First-principles data

[GGA-PBE] epsilon-FeSi in P213, at 12 GPa: volume = 10.5 Å³/atom
[PBE+D3(BJ)] Ga2SeS in P-6m2, -1% uniaxial strain along [1-100]: volume = 23.1 Å³/atom
[GGA-PBE] ordered Hf0.5Zr0.5N in Pmma, no. 51, -3.6% biaxial strain in the (010) plane: density of states within about 0.2 eV of the Fermi level = 0.226 states/eV per atom, energy relative to the unstrained cell = 58.17 meV/atom, mean in-plane stress, positive in tension = -22.72 GPa
[PW91] V3AlO6 in R3, no. 146: largest spin moment on one atom = 1.313 μB
[LDA] Sr2Cu3O4Cl2 in I4/mmm, no. 139: net magnetic moment = 0.05 μB/atom
[GGA-PBE] Zn3SO2 in Cmc21, no. 36, +1.5% biaxial strain in the (001) plane, other dimensions held: calculated smallest direct gap = 1.167 eV
[HSE] Ba2SrZr3O9 in P4/mmm, no. 123: calculated band gap = 4.67 eV
[GGA-PBEsol] ScLuO3 in P-3m1, no. 164: formation energy = -3.64 eV/atom
[GGA-PBEsol] InAl3P4 in Pm: calculated smallest direct gap = 1.659 eV
[MACE-MPA-0 (machine-learned potential)] KRbGe2O3 in R-3m, no. 166: shear modulus (Hill average) = 20.03 GPa, Young's modulus (Hill average) = 49.15 GPa, elastic constant C11 = 91.82 GPa, elastic constant C12 = 26.57 GPa, elastic constant C13 = 8.39 GPa, elastic constant C33 = 35.40 GPa
[GGA-PBEsol] zircon-type LuAsO4: mean electron effective mass = 0.41 m_e
[r²SCAN+D3(BJ)-ATM] Sr2CdWO6 in Imm2, no. 44 (remark: doubtful): mean electron effective mass = 2.14 m_e
[GGA-PBEsol] rutile TiO2 in P42/mnm, no. 136, -3% biaxial strain in the (001) plane (remark: doubtful): static dielectric constant = 206.2; vs lab value: unstrained TiO2 (rutile, P42/mnm): static permittivity = 90 (microwave substrate)
[r²SCAN] WSSe, isolated sheet, -0.8% biaxial strain in its plane (remark: doubtful): electron affinity = 4.08 eV
[B3LYP] wurtzite MgS in P63mc, started as Cmc21: calculated band gap = 4.99 eV
[GGA-PBEsol] Bi3AlO6 in Imm2, no. 44 (remark: doubtful): hole mass (harmonic mean over directions) = 0.832 m_e